DFT results

Q: What does r2SCAN+rVV10 give for VRuO5 (space group P-1)?
A: The magnetic moment is 0.00 μ_B/atom.

Q: What does r2SCAN meta-GGA give for Pt3NbSi (space group P4/mbm)?
A: The magnetic moment is 0.00 μ_B/atom.

Task: estimate the r2SCAN+rVV10 result for Sn2BaAs2 (space group P42mc).
Answer: magnetic moment 0.00 μ_B/atom

Q: What does r2SCAN+rVV10 give for Al4As2Se3 (space group P21)?
A: The magnetic moment is 0.00 μ_B/atom.

Q: What does r2SCAN meta-GGA give for WRhYO6 (space group P21)?
A: The magnetic moment is 0.00 μ_B/atom.

Task: estimate the r2SCAN meta-GGA result for GaW (space group I4/mmm).
Answer: magnetic moment 0.00 μ_B/atom

Task: estimate the r2SCAN+rVV10 result for Bi2Ag2O3 (space group C2).
Answer: magnetic moment 0.00 μ_B/atom

Q: What does r2SCAN meta-GGA give for CuThSbSe (space group P21/c)?
A: The magnetic moment is 0.00 μ_B/atom.

Measurements on Ni3Mn (Pm-3m) find a saturation moment per atom of 1.1 μB (Cu3Au type, 0 K, ordered state).
Q: What does r2SCAN meta-GGA give for Cu3Au-type Ni3Mn?
A: The magnetic moment is 1.39 μ_B/atom.

Task: estimate the r2SCAN meta-GGA result for BeBa2N2 (space group C2/m).
Answer: magnetic moment 0.00 μ_B/atom

Q: What does r2SCAN meta-GGA give for Y2TiN2 (space group P21/m)?
A: The magnetic moment is 0.00 μ_B/atom.

Q: What does r2SCAN+rVV10 give for YMg2O6P (space group P212121)?
A: The magnetic moment is 0.00 μ_B/atom.